Computed values

Formula & Space group & Method & Volume [Å³ per atom] \\
\hline
BaSrCaTcO6 & I-4 & SevenNet-0 (machine-learned potential) & 14.7 \\